A top Y atom (originally bonded to 5 O) carrying 3 Cl and 1 PEt3 (the surface has 3 H on its O atoms) on bare bixbyite Y2O3(111) (1.94 nm² cell) was studied in r2SCAN+rVV10 (remark: a state may be metastable), where its Bader charge of the Y atom equals 2.15 e, its total net charge on the ligands (Bader) equals -2.39 e, its outward displacement of the Y atom equals 0.83 angstrom, its shortest bond length between the Y atom and the surface equals 2.15 angstrom and its number of remaining Y–surface bonds equals 3.